First-principles data

| Compound | Symmetry | Functional | Number of electrons in occupied 2p states per O atom | DOS-weighted average of E − E_VBM over occupied O 2p states [eV] |
|---|---|---|---|---|
| U2O(PO4)2 | Cmce | r2SCAN+U | 4.8 | -4.50 |
| CeP2O7 | P2_12_12_1 | DFT-r2SCAN | 4.9 | -2.40 |